PtMoS4, sheet; PBEsol; electron work function: 5.3 eV
GaGe11 in Cm, no. 8; PET-MAD-S 1.6 (machine-learned potential) (remark: doubtful: it relaxed to a cell whose proportions differ from the given one's by over 8%); wavenumber of the lowest-lying optical phonon at the Brillouin zone centre (negative if imaginary): 26.88 cm-1
RuLuB in P-62m, no. 189, +1% (0001) biaxial strain; PBEsol; ⟨σ_∥⟩ (tension positive): 2.735 GPa
PtGe2 in Pnnm, no. 58, +0.5% (100) biaxial strain; PBE; distance from platinum to the furthest atom in its first coordination sphere: 2.572 Å; lattice strain perpendicular to the (100) planes: -0.512 %
Ti2CaBaO6 in P4/mmm, no. 123; MACE-MPA-0+D3(BJ) (machine-learned potential); average volume per atom: 12 Å3/atom
RbCuAlN2 in P-4m2; MACE-MPA-0 (machine-learned potential) (remark: without LO-TO splitting); highest-frequency Γ mode without LO–TO splitting: 506 cm-1
InCu in R-3m, no. 166; optB88-vdW; D(E) averaged from about 0.2 eV below to about 0.2 eV above E_F: 0.360 states/eV per atom; mean Fermi velocity ⟨v_F⟩: 12.10 10⁵ m/s
SnGeSeTe in R3m, no. 160; SCAN; calculated band gap E_g: 0.3 eV